Compound, Case, Method, Remark, Defect level (+1/0) above EV of a-InGaZn4O7 [eV]
V_O near the a-HfO2/a-InGaZn4O7 interface, "a-HfO2 side of interface 1, d = 5.4 Å", TASK, one site in one model; one charge is only metastable; the glass itself may hold the carrier; the same calculation in HSE06 missed its lab check, 3.04